Crystal & Space group & Case & Functional & Remark & Electron affinity [eV] & experiment \\
\hline
clausthalite (PbSe) & - & (110) surface plane, 8.8 Å thick film & DFT-PBE & - & 3.56 & PbSe (Fm-3m): electron affinity = 4.2 eV \\
low cristobalite (SiO₂) & - & (100) surface plane, 12.7 Å thick film & BLYP & - & 4.45 & SiO2 (amorphous): electron affinity = 0.9 eV (300 K, approximate) \\
MoSe₂ & - & two-dimensional (2D) nanosheet & DFT-PBE & - & 3.86 & - \\
CuPt-ordered In₂SbAs & - & (11-20) surface plane, 9.1 Å thick film & HSE06+D3(BJ) & - & 3.87 & - \\
GeSnPCl & R3m & (11-20) surface, 7.8 Å film & DFT-PBEsol & - & 4.24 & - \\
rhombohedral GeTe & - & (11-20) surface plane, 16.6 Å thick film & DFT-PBEsol & - & 4.14 & GeTe (R3m): electron affinity = 4.2 eV (2e+20 carriers per cm³, from Al-Al2O3-GeTe junction, tunnelling) \\
Janus SnSSe & - & two-dimensional (2D) nanosheet, 2-layer-thick film & HSEsol & doubtful & 5.47 & - \\
HfSSe & - & neutral S_Se center in a sheet, cell size N_atoms = 36 & DFT-PBEsol & - & 5.23 & - \\
HgCdS₂ & P3m1, trigonal & (11-20) surface plane, 6.2 Å thick film & PW91 & - & 4.24 & - \\
Zn₄ScNaN₄ & P2/m, monoclinic & (100) surface plane, 17.3 Å thick film & r²SCAN+D3(BJ) & - & 2.55 & - \\
ZnCd₂S₂Se & P3m1, trigonal & (11-20) surface plane, 6.2 Å thick film & DFT (LDA) & - & 4.31 & - \\
hexagonal LaCl₃ & - & (0001) surface plane, 8.6 Å thick film & DFT-PBEsol & - & 3.06 & - \\